DFT results

r2SCAN molecular dynamics run on (110) surface of tungsten, initially bare, with 14.2 fluorine atoms added per square nanometer, recoil ejection of F from the surface, kick along the outward normal to the F atom, which has 2 F-W bonds to the surface and is outermost, 0.85 nm² cell at 0 K (remark: not checked against measurements) finished: estimated residual outward kinetic energy of F after escape, for a recoil energy of 5.66 eV = 0.25 eV, estimated residual outward kinetic energy of F after escape, for a recoil energy of 7.731 eV = 2.30 eV